First-principles data

- F⁻ attack on SiF3-CH2SiH3 (a cluster representing SiC or SiCO) with Si–C cleavage in water, 3 extra explicit H2O, [etchant] = 1 M, associative pathway: DLPNO-CCSD(T)/CBS//B3LYP-D4 plus ωB97M-V/SMD solvation (remark: this method missed its lab check; the change with temperature is unreliable) log10 of the Eyring rate per bond in s⁻¹ (80 °C, 1 mol/L of etchant) -6.9
- aqueous Si-O scission with F⁻ as the etching species (Si(OH)F2-OSiH3 cluster for SiO2), 6 extra explicit H2O, [etchant] = 1 M, associative pathway: LC-ωPBE-D3(BJ)/SMD//B3LYP-D4 (remark: this method missed its lab check; the change with temperature is unreliable) log10 of the Eyring rate per bond in s⁻¹ (80 °C, 1 mol/L of etchant) 5.9
- aqueous-phase Si–C bond cleavage by H2O in Si(OH)3-CH(SiH3)2 (SiC or SiCO cluster model), associative pathway in pure water, 3 extra explicit H2O: PBE0-D3(BJ)/SMD//B3LYP-D4 (remark: this method missed its lab check; the change with temperature is unreliable) log10 of the Eyring rate per bond in s⁻¹ (80 °C, in pure water) -10.0, log10 of the Eyring rate per bond in s⁻¹ (160 °C, in pure water) -7.4
- Si–Si bond oxidation in SiF3-Si(SiH3)3 (Si cluster model) by aqueous HO2⁻, reactants plus 3 explicit H2O, etchant conc. 1 M, multistep oxidative route: ωB97M-V/C-PCM//B3LYP-D4 (remark: this method missed its lab check; the change with temperature is unreliable) log10 of the Eyring rate per bond in s⁻¹ (80 °C, 1 mol/L of etchant) 7.4
- the aqueous cleavage of the Ge-O bond of Ge(OH)3-OSi(OH)3 (a cluster model of SiGe's oxide) by HCl, 3 further explicit waters, etchant at 1 mol/L, its parts already together, associative path: ωB97M-V/C-PCM//B3LYP-D4 (remark: this method missed its lab check; the change with temperature is unreliable) log10 of the Eyring rate per bond in s⁻¹ (80 °C, 1 mol/L of preassociated etchant) 8.9
- B–O bond rupture in the monoanion [BF3-OH]⁻ on reaction with HF in aqueous medium, direct mechanism with no adduct intermediate, 3 additional explicit waters, etchant concentration 1 mol/L: PBE0-D3(BJ)/SMD//B3LYP-D4 (remark: this method missed its lab check; the change with temperature is unreliable) log10 of the Eyring rate per bond in s⁻¹ (80 °C, 1 mol/L of etchant) -5.3
- ClO⁻-mediated Ge–Ge bond oxidation of the Ge model cluster Ge(GeH3)(OH)2–GeH3 in water, reactants plus 3 explicit H2O, etchant conc. 1 M, multistep oxidative route: r²SCAN-D4/SMD//B3LYP-D4 (remark: this method missed its lab check; the change with temperature is unreliable; ωB97M-V's barriers for Ge and SiGe are far above those from measured etch rates) log10 of the Eyring rate per bond in s⁻¹ (80 °C, 1 mol/L of etchant) 5.1
- Si-Si bond hydrolysis (Si cluster model: Si(SiH3)F2-SiH3, assisting ion: F⁻, solvent: water), 3 extra explicit H2O, [etchant] = 1 M, associative pathway: PBE0-D3(BJ)/SMD//B3LYP-D4 (remark: this method missed its lab check; the change with temperature is unreliable) log10 of the Eyring rate per bond in s⁻¹ (80 °C, 1 mol/L of etchant) 3.2
- aqueous reaction of water with the SiBN model cluster Si(OH)3-NHBH2 that breaks the Si–N bond, associative pathway in pure water, 3 extra explicit H2O: r²SCAN-D4/SMD//B3LYP-D4 (remark: this method missed its lab check; the change with temperature is unreliable; ωB97M-V's Si-N barriers are far below those from measured etch rates) log10 of the Eyring rate per bond in s⁻¹ (80 °C, in pure water) -2.7, log10 of the Eyring rate per bond in s⁻¹ (160 °C, in pure water) -1.5
- cleavage of the Si–N bond in the silicon nitride model cluster Si(NHSiH3)2(OH)-NHSiH3 by aqueous HF2⁻ in the presence of NH4⁺, 3 extra explicit H2O, [preassociated etchant] = 1 M, associative mechanism: PBE0-D3(BJ)/SMD//B3LYP-D4 (remark: this method missed its lab check; the change with temperature is unreliable; ωB97M-V's Si-N barriers are far below those from measured etch rates) log10 of the Eyring rate per bond in s⁻¹ (80 °C, 1 mol/L of preassociated etchant) 2.4
- the aqueous cleavage of the Ge-H bond of GeH(GeH3)2-H (a cluster model of germanium) by acid hydrolysis with H3O⁺, 3 further explicit waters, etchant at 1 mol/L, direct path with no adduct: ωB97M-V/C-PCM//B3LYP-D4 (remark: this method missed its lab check; the change with temperature is unreliable; ωB97M-V's barriers for Ge and SiGe are far above those from measured etch rates) log10 of the Eyring rate per bond in s⁻¹ (80 °C, 1 mol/L of etchant) -10.5, log10 of the Eyring rate per bond in s⁻¹ (160 °C, 1 mol/L of etchant) -7.8
- the aqueous cleavage of the B-O bond of [B(OH)3-OSiH3]⁻ (a cluster model of borosilicate glass) by water, 3 further explicit waters, in pure water, dissociative path: LC-ωPBE-D3(BJ)/SMD//B3LYP-D4 (remark: this method missed its lab check; the change with temperature is unreliable) log10 of the Eyring rate per bond in s⁻¹ (80 °C, in pure water) 4.7, log10 of the Eyring rate per bond in s⁻¹ (160 °C, in pure water) 4.8
- Si-Si oxidation in SiH2(OH)-Si(SiH3)2GeH3 (SiGe model cluster) by H2O2(aq), reactants plus 3 explicit H2O, etchant conc. 1 M, multistep oxidative route: ωB97M-V/C-PCM//B3LYP-D4 (remark: this method missed its lab check; the change with temperature is unreliable) log10 of the Eyring rate per bond in s⁻¹ (80 °C, 1 mol/L of etchant) -1.6
- the aqueous cleavage of the Si-C bond of Si(OH)F2-CH3 (a cluster model of a low-k organosilicate) by F⁻, 3 further explicit waters, etchant at 1 mol/L, associative path: PBE0-D3(BJ)/SMD//B3LYP-D4 (remark: this method missed its lab check; the change with temperature is unreliable) log10 of the Eyring rate per bond in s⁻¹ (80 °C, 1 mol/L of etchant) -11.6
- aqueous-phase Si–H bond breaking induced by the OH⁻ ion in the Si native-oxide model cluster Si(OSiH3)3–H, 3 extra explicit H2O, [etchant] = 1 M, associative pathway: r²SCAN-D4/SMD//B3LYP-D4 (remark: this method missed its lab check; the change with temperature is unreliable) log10 of the Eyring rate per bond in s⁻¹ (80 °C, 1 mol/L of etchant) 5.3
- aqueous-phase breaking of the Ge-Cl bond of Ge(OH)3-Cl by the F⁻ ion, 3 extra explicit H2O, [etchant] = 1 M, associative pathway: r²SCAN-D4/SMD//B3LYP-D4 (remark: this method missed its lab check; the change with temperature is unreliable) log10 of the Eyring rate per bond in s⁻¹ (80 °C, 1 mol/L of etchant) 9.0
- H2SO4-promoted Si–N hydrolysis of the silicon nitride model cluster Si(NHSiH3)3-NH2 in water, 3 extra explicit H2O, [preassociated etchant] = 1 M, associative mechanism: LC-ωPBE-D3(BJ)/SMD//B3LYP-D4 (remark: this method missed its lab check; the change with temperature is unreliable; ωB97M-V's Si-N barriers are far below those from measured etch rates) log10 of the Eyring rate per bond in s⁻¹ (80 °C, 1 mol/L of preassociated etchant) 7.0, log10 of the Eyring rate per bond in s⁻¹ (160 °C, 1 mol/L of preassociated etchant) 7.8
- HF-promoted Si–N hydrolysis of the silicon nitride model cluster Si(NH2)3-NH2 in water, 3 extra explicit H2O, [etchant] = 1 M, associative pathway: LC-ωPBE-D3(BJ)/SMD//B3LYP-D4 (remark: this method missed its lab check; the change with temperature is unreliable; ωB97M-V's Si-N barriers are far below those from measured etch rates) log10 of the Eyring rate per bond in s⁻¹ (80 °C, 1 mol/L of etchant) 4.2
- Ge(OSiH3)3-SiH3 + HF2⁻(aq) (Ge–Si cleavage, cluster model of SiGe under native oxide), 3 extra explicit H2O, [etchant] = 1 M, associative pathway: LC-ωPBE-D3(BJ)/SMD//B3LYP-D4 (remark: this method missed its lab check; the change with temperature is unreliable; B3LYP-D4 and ωB97M-V disagree, so the saddle may be misplaced; ωB97M-V's barriers for Ge and SiGe are far above those from measured etch rates) log10 of the Eyring rate per bond in s⁻¹ (80 °C, 1 mol/L of etchant) -16.3
- H3PO4-promoted hydrolytic cleavage of the Si–O bond of Si(NH2)(OH)2-OSiH3 (a cluster representing silicon oxynitride) in water, 3 extra explicit H2O, [etchant] = 1 M, associative pathway: LC-ωPBE-D3(BJ)/SMD//B3LYP-D4 (remark: this method missed its lab check; the change with temperature is unreliable; probably overstates the barrier, as another protonated group would leave first) log10 of the Eyring rate per bond in s⁻¹ (80 °C, 1 mol/L of etchant) 3.9, log10 of the Eyring rate per bond in s⁻¹ (160 °C, 1 mol/L of etchant) 4.7
- aqueous reaction of water with the SiO2 model cluster Si(OH)3-OSi(OH)3 that breaks the Si–O bond, associative pathway in pure water, 4 extra explicit H2O: PBE0-D3(BJ)/SMD//B3LYP-D4 (remark: this method missed its lab check; the change with temperature is unreliable) log10 of the Eyring rate per bond in s⁻¹ (80 °C, in pure water) 0.1, log10 of the Eyring rate per bond in s⁻¹ (160 °C, in pure water) 0.2
- aqueous cleavage of the Si-O bond of SiH2(OH)-OSiH3 (a cluster model of hydrogen silsesquioxane) by acid hydrolysis with H3O⁺, 3 extra explicit H2O, [etchant] = 1 M, associative pathway: r²SCAN-D4/SMD//B3LYP-D4 (remark: this method missed its lab check; the change with temperature is unreliable; probably too high, as the hydronium must stay beside the bond) log10 of the Eyring rate per bond in s⁻¹ (80 °C, 1 mol/L of etchant) -0.1, log10 of the Eyring rate per bond in s⁻¹ (160 °C, 1 mol/L of etchant) 0.6
- H3PO4-promoted Si–N hydrolysis of the silicon nitride model cluster Si(NHSiH3)(NH2)2-NH2 in water, 3 extra explicit H2O, [etchant] = 1 M, associative pathway: ωB97M-V/C-PCM//B3LYP-D4 (remark: this method missed its lab check; the change with temperature is unreliable; ωB97M-V's Si-N barriers are far below those from measured etch rates) log10 of the Eyring rate per bond in s⁻¹ (80 °C, 1 mol/L of etchant) 8.0, log10 of the Eyring rate per bond in s⁻¹ (160 °C, 1 mol/L of etchant) 7.0
- splitting of Si(CH3)2(OH)–OH (a cluster mimicking low-k organosilica) at the Si–O bond by H3PO4 under aqueous conditions, direct mechanism with no adduct intermediate, 3 additional explicit waters, etchant concentration 1 mol/L: ωB97M-V/C-PCM//B3LYP-D4 (remark: this method missed its lab check; the change with temperature is unreliable) log10 of the Eyring rate per bond in s⁻¹ (80 °C, 1 mol/L of etchant) -2.5, log10 of the Eyring rate per bond in s⁻¹ (160 °C, 1 mol/L of etchant) -1.6